Calculated properties

When MnNi7 (Fm-3m) is calculated with r2SCAN, the lowest zone-centre optic mode frequency (negative when imaginary) is 141.7 cm^-1.

We ran SevenNet-0 (machine-learned potential) on YZn3Sb3 (P63/mmc) and found that its lowest zone-centre optic mode frequency (negative when imaginary) is -34.04 cm^-1.

We ran r2SCAN on ZnHfO3 (Pnma) and found that its lowest zone-centre optic mode frequency (negative when imaginary) is -39.76 cm^-1, its average electronic part of the relative permittivity is 4.596 and its long-wavelength index of refraction (isotropic average) is 2.144.

We ran PET-OMAD-S (machine-learned potential) on K2ZnSe2 (Ibam) and found that its lowest zone-centre optic mode frequency (negative when imaginary) is 61.78 cm^-1.

We ran rVV10 on RuSF (P3m1) and found that its lowest zone-centre optic mode frequency (negative when imaginary) is 190.1 cm^-1.

We ran r2SCAN on SrZn2TeO6 (R-3) and found that its lowest zone-centre optic mode frequency (negative when imaginary) is 101.6 cm^-1, its average electronic part of the relative permittivity is 3.306, its long-wavelength index of refraction (isotropic average) is 1.818 and its n_e − n_o is -0.172.

When BaRh2Sn (R-3m) (+0.75% uniaxial strain along [0001]) is calculated with PBEsol, the lowest zone-centre optic mode frequency (negative when imaginary) is 54.91 cm^-1.

When Al2S2IBr (Cm) (strained +2.4% in shear between [010] and [100]) is calculated with HSE06+D3, the lowest zone-centre optic mode frequency (negative when imaginary) is 34.23 cm^-1.

When Ag2GaSn (P4/mmm) is calculated with LDA, the lowest zone-centre optic mode frequency (negative when imaginary) is 50.83 cm^-1.

When TiRu4 (I4/m) is calculated with PBEsol, the lowest zone-centre optic mode frequency (negative when imaginary) is 120.0 cm^-1, the phonon contribution to the basal-plane electrical resistivity at room temperature is 39.66 micro-ohm cm, the ρ_ph(300 K) along c is 32.53 micro-ohm cm, the e-ph coupling constant is 1.060 and the conduction-electron mean free path at room temperature is 2.259 nm.

When CsZn4BiAs2 (P4/mmm) ([001] axis strained uniaxially by -1%) is calculated with r2SCAN, the lowest zone-centre optic mode frequency (negative when imaginary) is -42.48 cm^-1.

We ran SevenNet-l3i5 (machine-learned potential) on HfNbSnC (P-3m1) and found that its lowest zone-centre optic mode frequency (negative when imaginary) is 41.33 cm^-1.